## sapphire (Al₂O₃), germanium substitutional on aluminum, charge -2, spin 1/2, about C3 symmetry, nucleus: Ge with 3 O at 2.05 Å, part of the defect and with the most spin
PBEsol on HSE06 geometries results
remark: this charge is never the stable one; the isotropic part lacks core polarization
isotropic component of the germanium-73 hyperfine tensor: -3.33 MHz
⁷³Ge axial hyperfine parameter b (defined by A∥ = a + 2b): -40.8 MHz